Relaxed structures from a DFT study of these cases:
- bis(ethylcyclopentadienyl)ruthenium adsorbed on a full inhibitor layer of chlorotrimethylsilane (bound by SiMe3Cl → SiC3H8Cl* + ½ H2; 2.5 per nm²) on bare Ru(0001)
- the reaction Ru(EtCp)2 → C14H17Ru* + H* (by C-H scission; Ru(EtCp)2 = bis(ethylcyclopentadienyl)ruthenium) at a full inhibitor layer of chlorotrimethylsilane (bound by SiMe3Cl → SiC3H8Cl* + ½ H2; 2.5 per nm²) on bare Ru(0001)
- bis(ethylcyclopentadienyl)ruthenium adsorbed on a full inhibitor layer of chlorotrimethylsilane (bound by SiMe3Cl → SiC3H8Cl* + ½ H2; 2.5 per nm²), less one molecule per cell, on bare Ru(0001)
- the reaction Ru(EtCp)2 → C14H17Ru* + H* (by C-H scission; Ru(EtCp)2 = bis(ethylcyclopentadienyl)ruthenium) at a full inhibitor layer of chlorotrimethylsilane (bound by SiMe3Cl → SiC3H8Cl* + ½ H2; 2.5 per nm²), less one molecule per cell, on bare Ru(0001)

They can include metastable forms and reference structures, such as a clean host or a free molecule. Learned potentials proposed many of the starting structures, and made any amorphous part.

A slab (C23Cl3H42Ru101Si3), relaxed in r2SCAN+rVV10 with the first 50 atoms held:
172
Lattice="13.485 0 0 -6.7425 11.6784 0 0 0 30" pbc="T T F"
Ru 0 1.557 6
Ru 2.697 1.557 6
Ru 5.394 1.557 6
Ru 8.091 1.557 6
Ru 10.788 1.557 6
Ru -1.349 3.893 6
Ru 1.348 3.893 6
Ru 4.045 3.893 6
Ru 6.742 3.893 6
Ru 9.439 3.893 6
Ru -2.697 6.229 6
Ru 0 6.229 6
Ru 2.697 6.229 6
Ru 5.394 6.229 6
Ru 8.091 6.229 6
Ru -4.046 8.564 6
Ru -1.349 8.564 6
Ru 1.348 8.564 6
Ru 4.045 8.564 6
Ru 6.742 8.564 6
Ru -5.394 10.9 6
Ru -2.697 10.9 6
Ru 0 10.9 6
Ru 2.697 10.9 6
Ru 5.394 10.9 6
Ru 1.348 0.779 8.126
Ru 4.045 0.779 8.126
Ru 6.742 0.779 8.126
Ru 9.439 0.779 8.126
Ru 12.136 0.779 8.126
Ru 0 3.114 8.126
Ru 2.697 3.114 8.126
Ru 5.394 3.114 8.126
Ru 8.091 3.114 8.126
Ru 10.788 3.114 8.126
Ru -1.349 5.45 8.126
Ru 1.348 5.45 8.126
Ru 4.045 5.45 8.126
Ru 6.742 5.45 8.126
Ru 9.439 5.45 8.126
Ru -2.697 7.786 8.126
Ru 0 7.786 8.126
Ru 2.697 7.786 8.126
Ru 5.394 7.786 8.126
Ru 8.091 7.786 8.126
Ru -4.046 10.121 8.126
Ru -1.349 10.121 8.126
Ru 1.348 10.121 8.126
Ru 4.045 10.121 8.126
Ru 6.742 10.121 8.126
Ru 2.705 1.546 10.248
Ru 8.08 1.546 10.235
Ru -0.007 1.575 10.203
Ru 5.387 1.556 10.248
Ru -1.349 3.893 10.231
Ru 1.343 3.881 10.227
Ru 4.053 3.898 10.241
Ru 9.435 3.894 10.237
Ru -0.014 6.234 10.247
Ru 2.708 6.24 10.247
Ru 8.098 6.238 10.247
Ru 1.357 8.54 10.23
Ru 6.734 8.569 10.223
Ru -0.005 10.907 10.229
Ru 2.718 10.909 10.239
Ru 10.803 1.549 10.269
Ru 6.738 3.895 10.27
Ru -2.701 6.231 10.29
Ru 5.409 6.233 10.269
Ru -4.051 8.552 10.274
Ru -1.349 8.557 10.256
Ru 4.05 8.562 10.264
Ru -5.404 10.897 10.263
Ru -2.693 10.899 10.256
Ru 5.401 10.916 10.274
Ru 1.353 10.101 12.238
Ru 1.385 0.776 12.326
Ru 4.045 0.755 12.29
Ru 6.753 0.801 12.319
Ru 9.432 0.796 12.29
Ru -0.025 3.136 12.343
Ru 2.712 3.143 12.283
Ru 5.38 3.102 12.331
Ru 8.123 3.069 12.281
Ru 10.781 3.156 12.282
Ru -1.319 5.407 12.32
Ru 4.023 5.452 12.319
Ru 6.776 5.48 12.323
Ru 9.472 5.453 12.323
Ru 0.011 7.776 12.319
Ru 2.729 7.78 12.289
Ru 5.41 7.78 12.296
Ru 4.048 10.098 12.344
Ru 6.772 10.061 12.299
Ru -4.06 10.151 12.288
Ru -1.313 10.153 12.291
Ru 1.358 5.429 12.373
Ru -2.746 7.753 12.422
Ru 8.076 7.807 12.372
Ru 12.132 0.774 12.503
C 0.04 1.673 13.756
H -2.27 8.776 13.916
H 1.039 1.018 14.046
C 2.569 4.676 14
C 7.703 1.394 14.144
Cl 0.153 9.44 14.219
H 8.076 2.456 14.263
H 2.566 3.613 14.353
H 6.727 4.836 14.366
H 3.497 5.195 14.369
H 8.559 0.754 14.452
Ru 9.011 6.888 14.589
Si 11.787 0.081 14.702
Si 1.053 5.643 14.685
H -0.106 2.071 14.767
H 9.286 3.969 14.818
C -2.818 8.234 14.771
H -4.474 9.773 14.834
Cl 5.134 2.961 14.941
Cl 3.623 10.048 14.852
C 7.486 5.32 14.988
H 5.448 7.235 15.03
H 6.82 10.055 15.149
H -1.966 11.348 15.139
H -1.015 4.319 15.284
C 8.798 4.808 15.289
H 2.586 7.507 15.321
C -3.842 9.076 15.375
H 10.111 1.774 15.536
Si 6.486 1.426 15.553
C 6.413 10.918 15.687
C -0.096 4.622 15.789
C 7.249 6.445 15.837
C 1.75 6.984 15.793
H -1.157 7.111 15.75
C 10.99 1.27 15.937
C -1.973 7.807 15.861
H -6.245 11.6 15.895
C 5.363 0.024 15.99
C 5.982 7.207 15.991
H 0.432 3.72 16.112
H 1.013 7.73 16.089
H 11.71 2.044 16.22
H 6.213 8.242 16.25
C 9.318 5.534 16.397
H -0.838 10.851 16.405
H 6.009 10.567 16.64
H -0.354 5.189 16.688
H 2.118 6.492 16.7
C 8.387 6.542 16.711
H 4.675 0.394 16.757
H 10.701 0.733 16.845
H 4.762 5.589 16.784
C -3.552 9.186 16.756
H 10.281 5.379 16.856
H 7.799 3.017 16.953
C -2.417 8.392 17.035
C 7.267 2.078 17.117
C 5.098 6.587 17.075
H 4.219 7.209 17.25
H -4.377 11.051 17.315
H 7.987 1.346 17.494
H 8.509 7.295 17.475
C -4.306 10.036 17.724
H -5.348 9.692 17.777
H 6.513 2.239 17.891
H 5.646 6.496 18.016
H -1.997 8.223 18.018
C -3.706 10.087 19.122
H -2.676 10.45 19.094
H -3.695 9.099 19.588
H -4.281 10.752 19.768

A slab (C9Cl3H24Ru100Si3), relaxed in r2SCAN+rVV10 with the first 50 atoms held:
139
Lattice="13.485 0 0 -6.7425 11.6784 0 0 0 25" pbc="T T F"
Ru 0 1.557 6
Ru 2.697 1.557 6
Ru 5.394 1.557 6
Ru 8.091 1.557 6
Ru 10.788 1.557 6
Ru -1.349 3.893 6
Ru 1.348 3.893 6
Ru 4.045 3.893 6
Ru 6.742 3.893 6
Ru 9.439 3.893 6
Ru -2.697 6.229 6
Ru 0 6.229 6
Ru 2.697 6.229 6
Ru 5.394 6.229 6
Ru 8.091 6.229 6
Ru -4.046 8.564 6
Ru -1.349 8.564 6
Ru 1.348 8.564 6
Ru 4.045 8.564 6
Ru 6.742 8.564 6
Ru -5.394 10.9 6
Ru -2.697 10.9 6
Ru 0 10.9 6
Ru 2.697 10.9 6
Ru 5.394 10.9 6
Ru 1.348 0.779 8.126
Ru 4.045 0.779 8.126
Ru 6.742 0.779 8.126
Ru 9.439 0.779 8.126
Ru 12.136 0.779 8.126
Ru 0 3.114 8.126
Ru 2.697 3.114 8.126
Ru 5.394 3.114 8.126
Ru 8.091 3.114 8.126
Ru 10.788 3.114 8.126
Ru -1.349 5.45 8.126
Ru 1.348 5.45 8.126
Ru 4.045 5.45 8.126
Ru 6.742 5.45 8.126
Ru 9.439 5.45 8.126
Ru -2.697 7.786 8.126
Ru 0 7.786 8.126
Ru 2.697 7.786 8.126
Ru 5.394 7.786 8.126
Ru 8.091 7.786 8.126
Ru -4.046 10.121 8.126
Ru -1.349 10.121 8.126
Ru 1.348 10.121 8.126
Ru 4.045 10.121 8.126
Ru 6.742 10.121 8.126
Ru -0.006 1.575 10.202
Ru 8.082 1.551 10.231
Ru -1.349 3.891 10.235
Ru 1.343 3.881 10.225
Ru 4.048 3.896 10.242
Ru 9.435 3.903 10.244
Ru -0.008 6.229 10.239
Ru 2.703 6.245 10.248
Ru 1.351 8.548 10.239
Ru -0.009 10.909 10.243
Ru 2.709 1.545 10.251
Ru 10.801 1.546 10.27
Ru 5.389 1.554 10.257
Ru 6.743 3.899 10.26
Ru -2.699 6.231 10.263
Ru 5.405 6.233 10.256
Ru 8.093 6.228 10.254
Ru -4.044 8.566 10.253
Ru -1.352 8.56 10.255
Ru 4.051 8.567 10.265
Ru 6.74 8.563 10.257
Ru -5.402 10.894 10.264
Ru -2.7 10.905 10.251
Ru 2.706 10.905 10.255
Ru 5.402 10.912 10.276
Ru 1.388 0.776 12.321
Ru 4.045 0.754 12.297
Ru 6.763 0.821 12.332
Ru 9.423 0.793 12.299
Ru -0.02 3.131 12.343
Ru 2.715 3.146 12.292
Ru 5.395 3.123 12.332
Ru 8.121 3.106 12.307
Ru 10.786 3.156 12.288
Ru -1.35 5.426 12.306
Ru 9.46 5.45 12.303
Ru 4.026 5.456 12.312
Ru 6.766 5.485 12.296
Ru -2.74 7.77 12.3
Ru -0.023 7.77 12.331
Ru 2.73 7.784 12.295
Ru 5.413 7.762 12.302
Ru 8.098 7.783 12.312
Ru -4.046 10.115 12.297
Ru -1.352 10.123 12.309
Ru 1.33 10.1 12.27
Ru 4.037 10.103 12.345
Ru 6.775 10.064 12.315
Ru 1.361 5.431 12.361
Ru 12.14 0.768 12.504
C 0.052 1.668 13.763
H 1.054 1.02 14.046
C 2.557 4.672 13.999
C 7.841 1.537 14.073
H 8.234 2.615 14.203
Cl -0.043 9.368 14.24
H 8.704 0.91 14.408
H 2.544 3.625 14.389
H 3.493 5.187 14.352
Si 11.865 0.016 14.701
Si 1.124 5.783 14.667
H -0.085 2.071 14.774
Cl 3.58 10.084 14.818
Cl 5.432 3.301 14.907
H 6.838 9.878 15.001
H -1.891 11.648 15.066
H -0.744 4.201 15.219
H 2.836 7.512 15.216
Si 6.638 1.646 15.497
H 10.428 1.905 15.541
C 6.473 10.728 15.59
C -0.18 4.972 15.744
C 1.974 7.072 15.724
H -6.151 11.36 15.819
C 5.446 0.297 15.923
C 11.151 1.213 15.977
H 1.312 7.882 16.03
H -0.892 5.737 16.068
H -0.776 11.104 16.325
H 11.954 1.81 16.416
H 6.075 10.331 16.528
H 0.281 4.545 16.641
H 2.34 6.571 16.628
H 4.773 0.679 16.696
H 10.671 0.661 16.789
H 8.111 3.122 16.837
C 7.506 2.235 17.036
H 8.171 1.45 17.406
H 6.793 2.474 17.828

A slab (C23Cl3H42Ru101Si3), relaxed in r2SCAN+rVV10 with the first 50 atoms held:
172
Lattice="13.485 0 0 -6.7425 11.6784 0 0 0 30" pbc="T T F"
Ru 0 1.557 6
Ru 2.697 1.557 6
Ru 5.394 1.557 6
Ru 8.091 1.557 6
Ru 10.788 1.557 6
Ru -1.349 3.893 6
Ru 1.348 3.893 6
Ru 4.045 3.893 6
Ru 6.742 3.893 6
Ru 9.439 3.893 6
Ru -2.697 6.229 6
Ru 0 6.229 6
Ru 2.697 6.229 6
Ru 5.394 6.229 6
Ru 8.091 6.229 6
Ru -4.046 8.564 6
Ru -1.349 8.564 6
Ru 1.348 8.564 6
Ru 4.045 8.564 6
Ru 6.742 8.564 6
Ru -5.394 10.9 6
Ru -2.697 10.9 6
Ru 0 10.9 6
Ru 2.697 10.9 6
Ru 5.394 10.9 6
Ru 1.348 0.779 8.126
Ru 4.045 0.779 8.126
Ru 6.742 0.779 8.126
Ru 9.439 0.779 8.126
Ru 12.136 0.779 8.126
Ru 0 3.114 8.126
Ru 2.697 3.114 8.126
Ru 5.394 3.114 8.126
Ru 8.091 3.114 8.126
Ru 10.788 3.114 8.126
Ru -1.349 5.45 8.126
Ru 1.348 5.45 8.126
Ru 4.045 5.45 8.126
Ru 6.742 5.45 8.126
Ru 9.439 5.45 8.126
Ru -2.697 7.786 8.126
Ru 0 7.786 8.126
Ru 2.697 7.786 8.126
Ru 5.394 7.786 8.126
Ru 8.091 7.786 8.126
Ru -4.046 10.121 8.126
Ru -1.349 10.121 8.126
Ru 1.348 10.121 8.126
Ru 4.045 10.121 8.126
Ru 6.742 10.121 8.126
Ru 2.706 1.541 10.248
Ru -0.006 1.574 10.203
Ru 5.386 1.551 10.249
Ru -1.344 3.896 10.226
Ru 1.343 3.879 10.225
Ru 4.058 3.891 10.243
Ru 6.731 3.896 10.25
Ru 9.441 3.894 10.23
Ru -0.018 6.23 10.248
Ru 2.704 6.237 10.244
Ru 5.395 6.234 10.245
Ru 8.076 6.226 10.247
Ru 1.358 8.538 10.23
Ru -1.345 8.561 10.247
Ru 6.741 8.561 10.24
Ru -0.002 10.912 10.232
Ru 2.719 10.912 10.24
Ru 8.083 1.546 10.256
Ru 10.804 1.543 10.27
Ru -2.694 6.24 10.289
Ru -4.045 8.551 10.279
Ru 4.046 8.564 10.263
Ru -5.402 10.901 10.259
Ru -2.689 10.896 10.257
Ru 5.404 10.911 10.271
Ru 8.132 3.099 12.249
Ru 1.355 10.095 12.234
Ru 1.384 0.77 12.333
Ru 4.042 0.756 12.293
Ru 6.781 0.789 12.334
Ru 9.426 0.81 12.3
Ru -0.025 3.125 12.339
Ru 2.721 3.13 12.283
Ru 5.402 3.087 12.337
Ru 10.793 3.133 12.27
Ru -1.316 5.415 12.325
Ru 3.989 5.427 12.333
Ru 9.477 5.459 12.295
Ru 0.012 7.768 12.315
Ru 2.71 7.781 12.285
Ru 5.408 7.824 12.306
Ru -1.308 10.148 12.287
Ru 4.05 10.09 12.34
Ru 6.777 10.06 12.296
Ru -4.066 10.156 12.284
Ru 1.359 5.416 12.377
Ru 6.801 5.433 12.411
Ru -2.752 7.765 12.436
Ru 8.115 7.788 12.355
Ru 12.136 0.76 12.495
H 5.376 6.172 13.252
C 0.021 1.671 13.765
H -2.236 8.837 13.916
C 2.533 4.636 14.012
H 1.011 1.021 14.062
Cl 0.14 9.413 14.232
C 7.634 0.993 14.312
H 2.553 3.563 14.341
H 9.08 3.826 14.297
H 3.437 5.158 14.409
C 7.499 5.457 14.352
H 8.304 1.856 14.491
H 8.193 0.106 14.643
Si 11.779 0.108 14.705
Si 0.978 5.55 14.689
Ru 9.266 6.805 14.681
H 5.738 7.724 14.677
H -0.144 2.077 14.77
C 8.624 4.669 14.814
C -2.782 8.301 14.756
Cl 3.656 10.023 14.848
Cl 5.341 3.091 14.905
H -2.336 11.529 14.906
H -4.45 9.758 15.047
H 6.877 10.172 15.184
H 10.522 2.19 15.33
H -1.027 4.132 15.314
H 2.322 7.567 15.319
C 7.253 6.404 15.432
H -1.335 6.791 15.49
C -3.856 8.949 15.459
Si 6.313 1.304 15.563
C 6.146 7.378 15.638
C -2.182 7.418 15.708
C 6.398 10.985 15.736
C 4.936 0.091 15.835
C -0.122 4.488 15.807
C 1.582 6.929 15.806
C 10.934 1.338 15.876
H 0.43 0.026 16.012
H 4.589 5.91 16.019
C 9.044 5.099 16.108
H 6.546 8.268 16.126
H 0.45 3.62 16.15
H 0.766 7.566 16.151
H -1.438 10.83 16.256
H 10.126 0.863 16.436
H 4.219 0.527 16.537
C 8.182 6.142 16.498
C 5.039 6.78 16.501
H 11.666 1.716 16.596
H 9.875 4.698 16.671
H -0.405 5.063 16.694
H 2.044 6.466 16.684
H 4.259 7.519 16.681
H 5.967 10.573 16.654
C -3.641 8.736 16.881
C -2.634 7.81 17.022
H 7.764 2.616 17.085
C 7.037 1.81 17.208
H 8.237 6.698 17.422
H 5.436 6.452 17.466
H 7.551 0.957 17.663
H 7.976 9.166 17.782
H -4.385 10.487 17.802
H 6.263 2.146 17.902
C -4.447 9.4 17.943
H -2.283 7.379 17.95
C -4.041 9.036 19.363
H -4.154 7.965 19.545
H -2.997 9.294 19.549
H -4.655 9.565 20.092

A slab (C23Cl3H42Ru101Si3), relaxed in r2SCAN+rVV10 with the first 50 atoms held:
172
Lattice="13.485 0 0 -6.7425 11.6784 0 0 0 30" pbc="T T F"
Ru 0 1.557 6
Ru 2.697 1.557 6
Ru 5.394 1.557 6
Ru 8.091 1.557 6
Ru 10.788 1.557 6
Ru -1.349 3.893 6
Ru 1.348 3.893 6
Ru 4.045 3.893 6
Ru 6.742 3.893 6
Ru 9.439 3.893 6
Ru -2.697 6.229 6
Ru 0 6.229 6
Ru 2.697 6.229 6
Ru 5.394 6.229 6
Ru 8.091 6.229 6
Ru -4.046 8.564 6
Ru -1.349 8.564 6
Ru 1.348 8.564 6
Ru 4.045 8.564 6
Ru 6.742 8.564 6
Ru -5.394 10.9 6
Ru -2.697 10.9 6
Ru 0 10.9 6
Ru 2.697 10.9 6
Ru 5.394 10.9 6
Ru 1.348 0.779 8.126
Ru 4.045 0.779 8.126
Ru 6.742 0.779 8.126
Ru 9.439 0.779 8.126
Ru 12.136 0.779 8.126
Ru 0 3.114 8.126
Ru 2.697 3.114 8.126
Ru 5.394 3.114 8.126
Ru 8.091 3.114 8.126
Ru 10.788 3.114 8.126
Ru -1.349 5.45 8.126
Ru 1.348 5.45 8.126
Ru 4.045 5.45 8.126
Ru 6.742 5.45 8.126
Ru 9.439 5.45 8.126
Ru -2.697 7.786 8.126
Ru 0 7.786 8.126
Ru 2.697 7.786 8.126
Ru 5.394 7.786 8.126
Ru 8.091 7.786 8.126
Ru -4.046 10.121 8.126
Ru -1.349 10.121 8.126
Ru 1.348 10.121 8.126
Ru 4.045 10.121 8.126
Ru 6.742 10.121 8.126
Ru 2.705 1.542 10.248
Ru -0.006 1.574 10.203
Ru 5.387 1.553 10.249
Ru -1.344 3.896 10.226
Ru 1.343 3.879 10.225
Ru 4.058 3.892 10.243
Ru 9.44 3.895 10.233
Ru -0.019 6.232 10.249
Ru 2.704 6.238 10.244
Ru 5.396 6.234 10.246
Ru 8.077 6.225 10.248
Ru 1.358 8.537 10.229
Ru -1.344 8.562 10.246
Ru 6.74 8.561 10.241
Ru -0.002 10.91 10.229
Ru 2.72 10.911 10.239
Ru 8.083 1.545 10.255
Ru 10.804 1.544 10.27
Ru 6.731 3.896 10.251
Ru -2.695 6.239 10.288
Ru -4.045 8.551 10.279
Ru 4.048 8.564 10.264
Ru -5.401 10.899 10.259
Ru -2.69 10.895 10.256
Ru 5.404 10.913 10.273
Ru 1.354 10.097 12.234
Ru 1.386 0.768 12.33
Ru 4.042 0.756 12.292
Ru 6.774 0.789 12.329
Ru 9.433 0.806 12.296
Ru -0.023 3.126 12.34
Ru 2.72 3.131 12.283
Ru 5.398 3.088 12.336
Ru 8.134 3.091 12.251
Ru 10.795 3.131 12.271
Ru -1.315 5.415 12.325
Ru 3.99 5.428 12.333
Ru 9.476 5.459 12.296
Ru 0.014 7.768 12.317
Ru 2.711 7.783 12.286
Ru 5.409 7.821 12.307
Ru -1.305 10.149 12.287
Ru 4.051 10.09 12.341
Ru 6.778 10.059 12.297
Ru -4.066 10.156 12.283
Ru 1.36 5.418 12.374
Ru 6.804 5.431 12.416
Ru -2.75 7.766 12.436
Ru 8.114 7.788 12.355
Ru 12.135 0.765 12.51
H 5.38 6.169 13.257
C 0.039 1.67 13.76
H -2.237 8.855 13.899
C 2.53 4.642 14.011
H 1.038 1.016 14.051
Cl 0.144 9.438 14.236
C 7.59 1.051 14.302
H 2.545 3.572 14.346
H 9.122 3.838 14.299
H 3.434 5.164 14.408
C 7.518 5.452 14.354
H 8.182 1.973 14.465
H 8.226 0.216 14.631
Si 11.779 0.084 14.713
Si 0.98 5.57 14.683
Ru 9.28 6.815 14.683
H 5.755 7.727 14.682
C -2.78 8.314 14.743
H -0.11 2.063 14.772
C 8.652 4.676 14.814
Cl 5.307 3.099 14.915
Cl 3.652 10.016 14.853
H -2.368 11.529 14.892
H -4.454 9.763 15.035
H 6.902 10.164 15.153
H -1.036 4.171 15.288
H 2.337 7.576 15.316
C 7.267 6.4 15.434
C -3.856 8.96 15.448
H 9.982 1.636 15.538
H -1.32 6.82 15.479
Si 6.271 1.308 15.568
C 6.158 7.37 15.641
C -2.171 7.442 15.698
C 6.42 10.966 15.719
C 4.897 0.09 15.825
C -0.133 4.515 15.794
C 1.591 6.944 15.801
C 10.927 1.256 15.923
H 0.448 0.012 15.995
H 4.591 5.908 15.995
H 11.576 2.114 16.118
H 0.429 3.641 16.139
C 9.073 5.113 16.106
H 0.78 7.587 16.144
H 6.557 8.256 16.14
H -1.476 10.829 16.245
H 4.174 0.52 16.526
C 8.2 6.146 16.498
C 5.046 6.766 16.493
H 6.005 10.538 16.636
H 9.909 4.72 16.667
H -0.42 5.09 16.679
H 2.049 6.478 16.68
H 4.271 7.507 16.686
H 10.738 0.749 16.873
C -3.631 8.758 16.871
C -2.617 7.841 17.013
H 7.693 2.628 17.107
C 7.001 1.79 17.217
H 8.252 6.705 17.42
H 5.44 6.418 17.452
H 7.558 0.945 17.632
H 7.996 9.166 17.804
H -4.4 10.514 17.761
H 6.227 2.071 17.934
H -2.253 7.424 17.942
C -4.43 9.431 17.933
C -3.982 9.116 19.352
H -2.94 9.402 19.504
H -4.068 8.048 19.568
H -4.59 9.653 20.081

A slab (C9Cl3H24Ru100Si3), relaxed in r2SCAN+rVV10 with the first 50 atoms held:
139
Lattice="13.485 0 0 -6.7425 11.6784 0 0 0 25" pbc="T T F"
Ru 0 1.557 6
Ru 2.697 1.557 6
Ru 5.394 1.557 6
Ru 8.091 1.557 6
Ru 10.788 1.557 6
Ru -1.349 3.893 6
Ru 1.348 3.893 6
Ru 4.045 3.893 6
Ru 6.742 3.893 6
Ru 9.439 3.893 6
Ru -2.697 6.229 6
Ru 0 6.229 6
Ru 2.697 6.229 6
Ru 5.394 6.229 6
Ru 8.091 6.229 6
Ru -4.046 8.564 6
Ru -1.349 8.564 6
Ru 1.348 8.564 6
Ru 4.045 8.564 6
Ru 6.742 8.564 6
Ru -5.394 10.9 6
Ru -2.697 10.9 6
Ru 0 10.9 6
Ru 2.697 10.9 6
Ru 5.394 10.9 6
Ru 1.348 0.779 8.126
Ru 4.045 0.779 8.126
Ru 6.742 0.779 8.126
Ru 9.439 0.779 8.126
Ru 12.136 0.779 8.126
Ru 0 3.114 8.126
Ru 2.697 3.114 8.126
Ru 5.394 3.114 8.126
Ru 8.091 3.114 8.126
Ru 10.788 3.114 8.126
Ru -1.349 5.45 8.126
Ru 1.348 5.45 8.126
Ru 4.045 5.45 8.126
Ru 6.742 5.45 8.126
Ru 9.439 5.45 8.126
Ru -2.697 7.786 8.126
Ru 0 7.786 8.126
Ru 2.697 7.786 8.126
Ru 5.394 7.786 8.126
Ru 8.091 7.786 8.126
Ru -4.046 10.121 8.126
Ru -1.349 10.121 8.126
Ru 1.348 10.121 8.126
Ru 4.045 10.121 8.126
Ru 6.742 10.121 8.126
Ru -0.006 1.575 10.202
Ru 8.082 1.551 10.232
Ru -1.349 3.891 10.235
Ru 1.342 3.881 10.225
Ru 4.048 3.896 10.242
Ru 9.435 3.904 10.243
Ru -0.008 6.229 10.239
Ru 2.703 6.245 10.248
Ru 1.351 8.548 10.239
Ru -0.009 10.91 10.244
Ru 2.708 1.545 10.251
Ru 10.8 1.547 10.269
Ru 5.39 1.554 10.257
Ru 6.742 3.899 10.26
Ru -2.699 6.231 10.263
Ru 5.405 6.233 10.256
Ru 8.093 6.228 10.254
Ru -4.044 8.566 10.253
Ru -1.352 8.56 10.255
Ru 4.051 8.567 10.265
Ru 6.74 8.563 10.257
Ru -5.401 10.894 10.264
Ru -2.7 10.905 10.251
Ru 2.706 10.905 10.255
Ru 5.402 10.912 10.275
Ru 1.387 0.777 12.322
Ru 4.045 0.754 12.297
Ru 6.763 0.821 12.335
Ru 9.423 0.794 12.299
Ru -0.021 3.131 12.343
Ru 2.714 3.145 12.292
Ru 5.393 3.122 12.332
Ru 8.12 3.107 12.307
Ru 10.785 3.155 12.286
Ru -1.35 5.426 12.307
Ru 9.459 5.449 12.303
Ru 4.026 5.455 12.312
Ru 6.766 5.485 12.296
Ru -2.739 7.768 12.3
Ru -0.023 7.772 12.331
Ru 2.73 7.783 12.295
Ru 5.412 7.762 12.301
Ru 8.097 7.784 12.311
Ru -4.047 10.115 12.297
Ru -1.352 10.125 12.309
Ru 1.33 10.1 12.27
Ru 4.037 10.103 12.345
Ru 6.775 10.064 12.315
Ru 1.361 5.431 12.362
Ru 12.138 0.768 12.502
C 0.044 1.668 13.765
C 2.556 4.671 13.999
H 1.043 1.022 14.05
C 7.847 1.541 14.075
H 8.242 2.618 14.204
Cl -0.042 9.366 14.238
H 8.712 0.917 14.411
H 2.536 3.624 14.391
H 3.493 5.183 14.353
Si 11.861 0.02 14.7
Si 1.125 5.785 14.667
H -0.1 2.076 14.774
Cl 3.58 10.081 14.816
Cl 5.419 3.287 14.903
H 6.834 9.883 15.012
H -1.851 11.619 15.089
H -0.725 4.187 15.229
H 2.847 7.503 15.221
Si 6.648 1.651 15.501
H 10.504 1.979 15.525
C 6.47 10.738 15.595
C -0.18 4.977 15.744
C 1.979 7.071 15.726
H -6.154 11.371 15.819
C 5.48 0.286 15.942
C 11.145 1.219 15.975
H -0.908 5.738 16.039
H 1.321 7.886 16.025
H -0.723 11.108 16.351
H 11.959 1.735 16.492
H 6.071 10.348 16.536
H 2.336 6.57 16.632
H 4.801 0.661 16.713
H 10.574 0.674 16.73
H 0.275 4.578 16.656
H 8.115 3.15 16.824
C 7.503 2.271 17.035
H 8.158 1.492 17.435
H 6.78 2.532 17.81
